Compound; Theory; Valence band offset of the film with respect to the substrate [eV]; Conduction band offset of the film with respect to the substrate [eV]
Ca3PN(110) [Pm-3m] grown on InP(110) [F-43m]; r²SCAN+rVV10 with HSE06 band edges; 0.725; 0.961
Pbam PbZrO3(100) on F-43m AgI(110); r²SCAN+rVV10 with HSE06 band edges; -0.305; 0.952